First-principles data

DD-PBE0 run on F on O's site in amorphous In-Ga oxide (In:Ga = 3:1), at an O site originally bonded to Ga at 1.93 Å, Ga at 1.93 Å, In at 2.13 Å (remark: a learned potential made the glass; not checked against measurements; one site in one model) finished: Fermi level, counted upwards from the conduction band minimum, at which the ion takes two electrons and parts into a neutral O vacancy and a distant ion (charge +1) = 0.48 eV
DD-PBE0 run on fluorine incorporated in place of oxygen in a low-density amorphous InGaZnO₄ network (mass density 4.75 g/cm³), O site, d(Ga–O) = 1.83, 1.85 Å and d(Zn–O) = 1.90 Å in the defect-free cell (remark: a learned potential made the glass; not checked against measurements; one site in one model) finished: Fermi level, counted upwards from the conduction band minimum, at which the ion takes two electrons and parts into a neutral O vacancy and a distant ion (charge +1) = -0.10 eV
r²SCAN run on F-for-O substitution in amorphous Ga-Zn oxide with 2 Ga to every 1 Zn, averaged over sites (remark: a learned potential made the glass; not checked against measurements) finished: Fermi level, counted upwards from the conduction band minimum, at which the ion takes two electrons and parts into a neutral O vacancy and a distant ion (charge +1) = 0.37 eV
HISS run on F occupying the oxygen site in amorphous 1:4:1 In-Ga-Zn oxide, site: O, original first shell: 3 Ga at 1.82/2.03/2.18 Å + 1 In at 2.34 Å (remark: a learned potential made the glass; not checked against measurements; one site in one model) finished: Fermi level, counted upwards from the conduction band minimum, at which the ion takes two electrons and parts into a neutral O vacancy and a distant ion (charge +1) = -0.14 eV
r²SCAN run on F occupying the oxygen site in amorphous 3:1:1 In-Ga-Zn oxide, oxygen site, original nearest neighbors: Ga 1.87 Å, In 2.18 Å, In 2.25 Å, In 2.30 Å (remark: a learned potential made the glass; not checked against measurements; one site in one model) finished: Fermi level, counted upwards from the conduction band minimum, at which the ion takes two electrons and parts into a neutral O vacancy and a distant ion (charge +1) = 1.05 eV
HSE run on F-for-O substitution in amorphous In-Zn oxide with 1 In to every 3 Zn, site: O, original first shell: 3 Zn at 1.97/1.99/2.06 Å + 1 In at 2.22 Å (remark: a learned potential made the glass; not checked against measurements; one site in one model) finished: Fermi level, counted upwards from the conduction band minimum, at which the ion takes two electrons and parts into a neutral O vacancy and a distant ion (charge +1) = 0.99 eV
HISS run on F-for-O substitution in amorphous Ga-Zn oxide with 1 Ga to every 5 Zn, O site, d(Zn–O) = 1.88, 1.90 Å and d(Ga–O) = 1.98 Å in the defect-free cell (remark: a learned potential made the glass; not checked against measurements; one site in one model) finished: Fermi level, counted upwards from the conduction band minimum, at which the ion takes two electrons and parts into a neutral O vacancy and a distant ion (charge +1) = 0.15 eV
HSE run on F-for-O substitution in amorphous In-Zn oxide with 1 In to every 1 Zn, O site coordinated by two Zn (1.95, 2.08 Å) and two In (2.07, 2.14 Å) in the pristine host (remark: a learned potential made the glass; not checked against measurements; one site in one model) finished: Fermi level, counted upwards from the conduction band minimum, at which the ion takes two electrons and parts into a neutral O vacancy and a distant ion (charge +1) = 0.61 eV
DD-PBE0 run on F occupying the oxygen site in amorphous 1:1:2 In-Ga-Zn oxide, in place of an O atom that was bonded to two Zn (1.97, 2.07 Å) and two In (2.13, 2.29 Å) (remark: a learned potential made the glass; not checked against measurements; one site in one model) finished: Fermi level, counted upwards from the conduction band minimum, at which the ion takes two electrons and parts into a neutral O vacancy and a distant ion (charge +1) = 0.16 eV
HSE06 (relaxed in HSE06) run on Cl occupying the oxygen site in amorphous 1:3:6 In-Ga-Zn oxide, oxygen site, original nearest neighbors: Ga 1.84 Å, Zn 1.99 Å, Zn 2.01 Å, Zn 2.07 Å (remark: a learned potential made the glass; not checked against measurements; one site in one model) finished: Fermi level, counted upwards from the conduction band minimum, at which the ion takes two electrons and parts into a neutral O vacancy and a distant ion (charge +1) = 0.24 eV
r²SCAN run on F occupying the oxygen site in amorphous 2:1:3 In-Ga-Zn oxide, on an O site originally bonded to Ga (1.84 Å), Zn (2.00 Å), Ga (2.15 Å), In (2.18 Å) (remark: a learned potential made the glass; not checked against measurements; one site in one model) finished: Fermi level, counted upwards from the conduction band minimum, at which the ion takes two electrons and parts into a neutral O vacancy and a distant ion (charge +1) = 0.71 eV
r²SCAN run on Cl occupying the oxygen site in amorphous 2:1:2 In-Ga-Zn oxide, O site with bonds of 1.88 Å to Zn, 2.07 Å to Ga, and 2.16 and 2.34 Å to In before substitution (remark: a learned potential made the glass; not checked against measurements; one site in one model; includes a lasting rearrangement of the glass) finished: Fermi level, counted upwards from the conduction band minimum, at which the ion takes two electrons and parts into a neutral O vacancy and a distant ion (charge +1) = 0.99 eV
HISS run on F occupying the oxygen site in amorphous 1:3:2 In-Ga-Zn oxide, threefold O site in the pristine host, with Ga at 1.85 Å and In at 2.09 and 2.09 Å (remark: a learned potential made the glass; not checked against measurements; one site in one model) finished: Fermi level, counted upwards from the conduction band minimum, at which the ion takes two electrons and parts into a neutral O vacancy and a distant ion (charge +1) = -0.01 eV
HISS run on F-for-O substitution in amorphous In-Ga oxide with 2 In to every 1 Ga, threefold O site in the pristine host, with Ga at 1.90 Å and In at 2.03 and 2.18 Å (remark: a learned potential made the glass; not checked against measurements; one site in one model) finished: Fermi level, counted upwards from the conduction band minimum, at which the ion takes two electrons and parts into a neutral O vacancy and a distant ion (charge +1) = 0.71 eV
HSE run on F-for-O substitution in amorphous In-Zn oxide with 5 In to every 1 Zn, in place of an O atom that was bonded to two Zn (1.97, 2.01 Å) and two In (2.16, 2.18 Å) (remark: a learned potential made the glass; not checked against measurements; one site in one model) finished: Fermi level, counted upwards from the conduction band minimum, at which the ion takes two electrons and parts into a neutral O vacancy and a distant ion (charge +1) = 1.29 eV
HSE06 (relaxed in HSE06) run on F occupying the oxygen site in amorphous 5:1:6 In-Ga-Zn oxide, site: O, original first shell: 3 Zn at 1.94/1.97/2.03 Å + 1 In at 2.10 Å (remark: a learned potential made the glass; not checked against measurements; one site in one model) finished: Fermi level, counted upwards from the conduction band minimum, at which the ion takes two electrons and parts into a neutral O vacancy and a distant ion (charge +1) = 1.02 eV
HSE run on F-for-O substitution in amorphous Ga-Zn oxide with 1 Ga to every 1 Zn, O site, d(Ga–O) = 1.80, 1.83 Å and d(Zn–O) = 1.95 Å in the defect-free cell (remark: a learned potential made the glass; not checked against measurements; one site in one model) finished: Fermi level, counted upwards from the conduction band minimum, at which the ion takes two electrons and parts into a neutral O vacancy and a distant ion (charge +1) = 0.10 eV
DD-PBE0 run on F occupying the oxygen site in amorphous 10:1:1 In-Ga-Zn oxide, oxygen site, original nearest neighbors: Zn 2.03 Å, In 2.13 Å, In 2.16 Å, In 2.37 Å (remark: a learned potential made the glass; not checked against measurements; one site in one model; includes a lasting rearrangement of the glass) finished: Fermi level, counted upwards from the conduction band minimum, at which the ion takes two electrons and parts into a neutral O vacancy and a distant ion (charge +1) = 0.34 eV
r²SCAN run on F-for-O substitution in amorphous Ga-Zn oxide with 5 Ga to every 1 Zn, at an O site with original Ga–O bond lengths of 1.83, 1.84 and 1.92 Å (remark: a learned potential made the glass; not checked against measurements; one site in one model; includes a lasting rearrangement of the glass) finished: Fermi level, counted upwards from the conduction band minimum, at which the ion takes two electrons and parts into a neutral O vacancy and a distant ion (charge +1) = -0.41 eV
DD-PBE0 run on Cl-for-O substitution in amorphous In-Zn oxide with 2 In to every 1 Zn, in place of an O atom that was bonded to two Zn (1.96, 2.04 Å) and two In (2.13, 2.20 Å) (remark: a learned potential made the glass; not checked against measurements; one site in one model) finished: Fermi level, counted upwards from the conduction band minimum, at which the ion takes two electrons and parts into a neutral O vacancy and a distant ion (charge +1) = 0.58 eV
r²SCAN run on Cl on O's site in amorphous In-Ga-Zn oxide (In:Ga:Zn = 1:2:1), at an O site originally bonded to Ga at 1.85 Å, Zn at 1.94 Å, In at 2.27 Å (remark: a learned potential made the glass; not checked against measurements; one site in one model) finished: Fermi level, counted upwards from the conduction band minimum, at which the ion takes two electrons and parts into a neutral O vacancy and a distant ion (charge +1) = 0.43 eV
HSE run on Cl occupying the oxygen site in amorphous 1:1:4 In-Ga-Zn oxide, O site, d(Ga–O) = 1.85, 1.85 Å and d(Zn–O) = 1.92 Å in the defect-free cell (remark: a learned potential made the glass; not checked against measurements; one site in one model) finished: Fermi level, counted upwards from the conduction band minimum, at which the ion takes two electrons and parts into a neutral O vacancy and a distant ion (charge +1) = 0.14 eV
r²SCAN run on Cl-for-O substitution in amorphous In-Ga oxide with 1 In to every 2 Ga, threefold O site in the pristine host, with Ga at 1.83 Å and In at 2.06 and 2.15 Å (remark: a learned potential made the glass; not checked against measurements; one site in one model) finished: Fermi level, counted upwards from the conduction band minimum, at which the ion takes two electrons and parts into a neutral O vacancy and a distant ion (charge +1) = 0.46 eV
DD-PBE0 run on F on O's site in amorphous In2O3, mean over sites (remark: a learned potential made the glass; not checked against measurements; the sites that gave a value needn't be typical; some of the neutral vacancies are shallow in r2SCAN, and may ionise in a larger cell) finished: Fermi level, counted upwards from the conduction band minimum, at which the ion takes two electrons and parts into a neutral O vacancy and a distant ion (charge +1) = 0.64 eV
HSE06 (relaxed in HSE06) run on F occupying the oxygen site in amorphous 2:3:1 In-Ga-Zn oxide, on the O site with neighbors Ga (1.88 Å), Ga (2.02 Å), Zn (2.12 Å) and In (2.22 Å) in the pristine host (remark: a learned potential made the glass; not checked against measurements; one site in one model; includes a lasting rearrangement of the glass) finished: Fermi level, counted upwards from the conduction band minimum, at which the ion takes two electrons and parts into a neutral O vacancy and a distant ion (charge +1) = 0.72 eV
HISS run on Cl-for-O substitution in amorphous In-Ga oxide with 1 In to every 1 Ga, in place of an O atom that was bonded to two Ga (1.98, 2.04 Å) and two In (2.16, 2.54 Å) (remark: a learned potential made the glass; not checked against measurements; one site in one model) finished: Fermi level, counted upwards from the conduction band minimum, at which the ion takes two electrons and parts into a neutral O vacancy and a distant ion (charge +1) = 1.07 eV